Calculated properties

Formula, Space group, Functional, Remark, Relative energy vs. the P3m1 polymorph [meV/atom]
ZnS (zinc monosulfide), P63/mmc, PW91, doubtful: it includes the strain energy of another functional's geometry, 342.5
ordered Mg0.75Zn0.25O, P4/mmm, DFT-PBE, -, -28.65
CuIn, Pm-3m, PET-MAD-S 1.6 (machine-learned potential), -, -72.77
cubic perovskite LaScO3, Pm-3m, revTPSS, doubtful: it includes the strain energy of another functional's geometry, -24.69